| Crystal | Space group | experiment | Theory | Remark | Formation energy from the elements [eV atom⁻¹] |
|---|---|---|---|---|---|
| HfNbSe3Te | Pm, monoclinic | - | HSE | doubtful: it includes the strain energy of another functional's geometry | -1.05 |
| AlSBr | P3m1, trigonal | - | LDA | doubtful: it includes the strain energy of another functional's geometry | -1.26 |
| titanium digermanide | I4/mmm, tetragonal | - | PET-OMat-S (machine-learned potential) | - | -0.27 |
| C6H2I4 | P21/c, monoclinic | - | r2SCAN+D3(BJ) | doubtful: it includes the strain energy of another functional's geometry | 0.10 |
| C5H10F6N2O4S2 | P21/c, monoclinic | - | HSE06+D3(BJ) | doubtful: it includes the strain energy of another functional's geometry | -0.81 |
| VMo2 | P21/m, monoclinic | - | GGA-PBEsol | - | -0.09 |
| Mo3Rh4Co | Cmm2, orthorhombic | - | r2SCAN+rVV10 | - | 0.00 |
| NiTaMo4 | Cmmm | - | PET-OMat-S (machine-learned potential) | - | 0.10 |
| Na3NiO2 | P42/mnm, tetragonal | - | GGA-PBEsol | - | -1.03 |
| AgInSe2 | P42/m | AgInSe2 (I-42d): formation enthalpy -241.8 kJ/mol | AM05 | - | -0.29 |
| ScPtCoCu | Pmmm, orthorhombic | - | rMS-RPBEl | - | -0.50 |
| arsenic(II) sulfide | P63/mmc, hexagonal | AsS (realgar, P21/c): formation enthalpy -30.9 kJ/mol (298.15 K) | rev-vdW-DF2 | - | 0.16 |
| Co2Pt2Cu | Imm2, orthorhombic | - | PET-OMat-S (machine-learned potential) | - | -0.01 |
| CsY2TlSe4 | P-6m2 | - | HSE | - | -1.77 |
| Au2CuZrTe4 | I-42m, tetragonal | - | PET-MAD-S 1.6 (machine-learned potential) | - | -0.27 |
| Zr2BiN | P63/mmc, hexagonal | - | TM | doubtful: it includes the strain energy of another functional's geometry | -1.10 |
| MoCu3RuNi3 | Amm2, orthorhombic | - | vdW-DF | doubtful: it includes the strain energy of another functional's geometry | 0.20 |
| Ta3C | Cmcm | - | optB86b-vdW | doubtful: it includes the strain energy of another functional's geometry | -0.13 |
| HfRh4Zn2Si | P4/mmm | - | r²SCAN | - | -0.83 |
| Sc2MnAg | P4/mmm | - | RPA@PBEsol | doubtful: it includes the strain energy of another functional's geometry | -0.11 |
| Mg6TiO8 | Fm-3m, cubic | - | SevenNet-0 (machine-learned potential) | - | -2.78 |
| RuPt8 | I4/mmm, tetragonal | - | LDA | doubtful: it includes the strain energy of another functional's geometry | 0.03 |
| MgLu2SiSe6 | R-3 | - | SevenNet-l3i5 (machine-learned potential) | - | -1.14 |
| BaCa2Sn4 | Immm, orthorhombic | - | BEEF-vdW | - | -0.57 |
| Ti4CN3 | Cmmm, orthorhombic | - | r²SCAN | - | -1.77 |
| V5Al2C3 | R-3m, rhombohedral | - | optPBE-vdW | doubtful: it includes the strain energy of another functional's geometry | -0.58 |
| SrSnS2 | Pmc21 | - | PET-OMAD-S (machine-learned potential) | - | -1.35 |
| Ag2HgPbS2Te2 | C2, monoclinic | - | PET-MAD-S 1.6 (machine-learned potential) | - | -0.16 |
| CuBiO2 | Immm, orthorhombic | - | SevenNet-0 (machine-learned potential) | - | -0.92 |
| ZrSn2Te6 | P-3m1 | - | SG4 | doubtful: it includes the strain energy of another functional's geometry | -0.35 |
| Hf2ZrTi3Sn3 | Amm2, orthorhombic | - | GGA-PBEsol | - | -0.45 |
| Rb2AgNbO4 | I-42m, tetragonal | - | r²SCAN | - | -1.98 |